Computed values

When an O atom (bonded to 1 In and 2 Ga; 3.28 Å from the defect) at interstitial H (charge +1; as a hydroxyl; nearest metals Ga at 2.3 Å, Zn at 2.5 Å, Zn at 2.7 Å, In at 2.8 Å and In at 3.5 Å) in a-InGaZnO4 obtained at a quenching rate of 270 K ps⁻¹ is calculated with HSE06 on r2SCAN geometries (remark: such values missed their lab check; a learned potential made the glass; includes a lasting rearrangement of the glass), the quadrupole coupling C_Q of ¹⁷O is 4.63 MHz.